Calculated properties

Q: What does HSE06 on r²SCAN geometries give for an In atom (neighbours O at 2.10, 2.16, 2.17 and 2.36 Å; H at 1.85 Å; nearest metal Zn at 2.96 Å; 1.85 Å from the defect) at an O vacancy with one H 3.6 Å away (charge -1; as H on metal; the missing O was bonded to 3 In and 1 Zn; the metals nearest to the vacant site are In at 1.7 Å, In at 2.0 Å, In at 2.3 Å, In at 3.5 Å and In at 3.9 Å) in amorphous In-Ga-Zn oxide (In:Ga:Zn = 10:1:1) (remark: such values missed their lab check, which had only other elements; a learned potential made the glass; it may ionize in a larger cell; metals trap two of the electrons, and in HSE06 such forms are almost never as stable as charge +1)?
A: The quadrupole coupling C_Q of ¹¹⁵In is -139 MHz and the field-gradient asymmetry η is 0.68.

Q: What does r²SCAN+rVV10 give for a surface Ta atom (bonded to 5 N, and to F of the adsorbate; 0.5 Å below the adsorbate-free surface's top heavy atom) beside reacted CF3 (split into CF2 (on Ta) and F (on Ta)) on clean cubic TaN(100) in a distorted geometry (coverage 0.65 × 10¹⁴ cm⁻²) (remark: the thin slab distorts; the surface is metastable, as it has a lower form; other products may be lower)?
A: The shortest bond length Ta-N is 2.16 Å, the longest bond length Ta-N is 2.29 Å and the bond length Ta-F (to the adsorbate) is 1.91 Å.

Q: What does r²SCAN give for an In atom (bonded to 5 O; 3.18 Å from the defect) at interstitial H (charge -1; as a hydroxyl; nearest metals In at 2.5 Å, In at 2.7 Å, In at 2.8 Å, In at 2.8 Å and In at 3.1 Å) in amorphous In-Zn oxide (In:Zn = 1:1) (remark: not checked against measurements; a learned potential made the glass; it may ionize in a larger cell; metals trap two of the electrons, and in HSE06 such forms are almost never as stable as charge +1; without the cell's charged background, about 0.2 eV higher per unit of positive charge; with the core hole its sign may differ)?
A: The initial-state In 1s binding-energy shift (relative to its element's mean in the defect-free film) is -0.06 eV and the initial-state In 1s binding-energy shift (relative to the same atom without the defect) is 0.07 eV.

Task: estimate the r²SCAN result for an ordered alloy with Y on 1 of 16 Mo sites in Mo (molybdenum) [No. 229] (neutral Mo15Y supercell, space group Pm-3m, uniaxial tension along [100], transverse stresses relaxed).
Answer: volume change (at 1% tensile strain) 0.5 %, volume change (at 2.5% tensile strain) 1.2 %, volume change (at 5% tensile strain) 2.5 %, volume change (at 7.5% tensile strain) 3.6 %, volume change (at 10% tensile strain) 4.7 % and volume change (at 12.5% tensile strain) 5.3 %

Task: estimate the HSE06 result for a regular Si-Si bond with added OH near the interface of nitrided SiO2 on Si(001) (located in Si, interface 1 at a distance of 1.2 Å) (remark: one site in one model).
Answer: net spin moment (charge state +1) 0.00 μB

Q: What does PBEsol on r²SCAN geometries give for vacancy-mediated Sb diffusion in orthorhombic TiSi (titanium monosilicide) [No. 62] (replacing silicon, paired with a silicon vacancy, with b < c < a) (remark: not checked against measurements; activation energies built on it missed their lab check)?
A: The migration barrier (along [010]) is 3.98 eV, the upper bound on the migration barrier (in all three dimensions) is 4.03 eV and the top of the highest hop in which the guest moves (above the lowest guest-vacancy pair) is 0.48 eV.

Q: What does rev-vdW-DF2 give for the reaction SiI2N(CH3)2* → N(CH3)2* + SiI2* on Si/Ti-terminated Ti5Si3(0001) (remark: not checked against measurements; the program warned about an electronic state)?
A: The reaction energy (each species adsorbed separately) is -0.25 eV.

Q: What does r²SCAN ΔSCF on r²SCAN+rVV10 geometries give for an N atom (in C16H41N4Nb; bonded to 2 C and Nb) of reacted Nb(NtBu)(NEt2)3 (turned into C16H41N4Nb (with H2 from the slab, on O)) on α-cristobalite SiO2(101) with 4.9 single silanols per nm² (coverage 0.61 per nm²) (remark: not checked against measurements; other products may be lower)?
A: The core-level N 1s binding-energy shift (relative to N bonded to 2 C and Nb in gaseous Nb(NtBu)(NEt2)3, a mean over 3 such atoms) is 1.16 eV, the initial-state part of the N 1s shift (relative to N bonded to 2 C and Nb in gaseous Nb(NtBu)(NEt2)3, a mean over 3 such atoms) is 1.78 eV and the final-state (screening) part of the N 1s shift (relative to N bonded to 2 C and Nb in gaseous Nb(NtBu)(NEt2)3, a mean over 3 such atoms) is -0.62 eV.

Task: estimate the HSE06 on r²SCAN geometries result for a Zn atom (bonded to 5 O; 3.68 Å from the defect) at an O vacancy (charge +2; the missing O was bonded to 2 In, 1 Ga and 1 Zn; nearest metals In at 2.4 Å, In at 2.5 Å, Ga at 2.6 Å, Zn at 2.9 Å and Zn at 3.0 Å) in non-crystalline In–Ga–Zn oxide with [In]:[Ga]:[Zn] = 3:2:1 (remark: such values missed their lab check; a learned potential made the glass).
Answer: quadrupole coupling C_Q of ⁶⁷Zn 8.3 MHz

Task: estimate the r²SCAN result for a Ga atom (bonded to 5 O; 3.90 Å from the defect) at an O vacancy holding one H (charge +1; as H on metal; the missing O was bonded to 2 Ga and 1 Zn; nearest metals Zn at 1.9 Å, Ga at 2.0 Å, Ga at 2.4 Å, Zn at 3.2 Å and Ga at 3.3 Å) in amorphous Ga-Zn-O with Ga:Zn = 1:2 (remark: not checked against measurements; a learned potential made the glass; without the cell's charged background, about 0.2 eV higher per unit of positive charge; with the core hole its sign may differ).
Answer: initial-state Ga 1s binding-energy shift (relative to its element's mean in the defect-free film) 0.46 eV and initial-state Ga 1s binding-energy shift (relative to the same atom without the defect) 0.54 eV

Task: estimate the harmonic transition-state theory on RPBE//rev-vdW-DF2 result for H loss from adsorbed cyclo[C(CH3)(SiH2)CHCHCHCH] to give adsorbed cyclo[C(CH3)(SiH)CHCHCHCH] and adsorbed H on Sc/Si-terminated ScSi(010) (axes ordered c < a < b).
Answer: log10 of the forward rate constant in s⁻¹ (200 °C) 7.5, log10 of the forward rate constant in s⁻¹ (300 °C) 8.6, log10 of the forward rate constant in s⁻¹ (400 °C) 9.3 and log10 of the backward rate constant in s⁻¹ (300 °C, per site at unit coverages) 7.3

Task: estimate the r²SCAN result for Sc replacing Hf next to N replacing O in HfZrO4 (hafnium zirconate) [No. 7] (polar orthorhombic phase, Hf and Zr in alternate (001) planes, charge +3, at a 3-fold site of O, C1 symmetry, local vibrational mode: the 2nd highest of 2, an asymmetric O-N-O stretch).
Answer: share of the mode's kinetic energy (on the defect's N) 0.58, share of the mode's kinetic energy (on an O 1.37 Å from the defect's N) 0.20 and share of the mode's kinetic energy (on an O 1.35 Å from the defect's N) 0.17